First-principles data

Calculations on a Ga atom (bonded to 5 O at 1.89 to 2.14 Å) in amorphous InGaZnO₄ generated with a cooling rate of 3 K/ps (sample 1, generated by quenching, no defect introduced) with DFT (r2SCAN) (remark: such values missed their lab check; a learned potential made the glass) yield a ⁷¹Ga NMR quadrupolar coupling parameter C_Q of 10.2 MHz and an asymmetry parameter of the nuclear quadrupole interaction of 0.29.